crystal & case & method & remark & electric quadrupole coupling constant C_Q of the O-17 nucleus [MHz] \\
\hline
amorphous form of InGaZnO4 & O atom (bonded to 3 Ga at 1.85 to 1.90 Å), quenched, defect-free, sample ID 2 & r²SCAN with semicore states & such values missed their lab check; a learned potential made the glass & 4.03 \\